Computed values

r2SCAN gives a sheet of Si2Te in No. 63 (3 layers thick) an electron work function of 4.11 eV.
PET-OMat-S (machine-learned potential) predicts that Ta_Nb in Nb2IrRh in No. 123 (sublattice concentration 1/16) has a ΔE_sub of -0.21 eV.
HSE12s gives Zn_Sn in Y5Sn3 in No. 193 (sublattice concentration 1/12) an average DOS within approximately ±0.4 eV of the Fermi level of 0.524 states/eV per atom.
PBEsol gives a (11-20)-oriented BaGa surface in No. 194 (16.8 Å thick film) a surface energy per unit area of 0.58 J m-2.
PBEsol gives In2AlAs3 in No. 20 a B0 of 61 GPa.
PBEsol gives a (0 0 1)-oriented Ti5O2 surface in No. 15 (5.4 Å thick film) an average DOS within approximately ±0.2 eV of the Fermi level of 1.020 states/eV per atom.
PBEsol gives neutral Li_i in La2NiTiO6 in No. 148 (cell size N_atoms = 30) (remark: not the ground state) a net magnetic moment of the simulation cell (spin only) of 5 μ_B and a max. atomic spin moment ms of 1.443 μ_B.
r2SCAN predicts that Hf8W4Al11Sn in C2/m has an average DOS within approximately ±0.4 eV of the Fermi level of 0.542 states/eV per atom.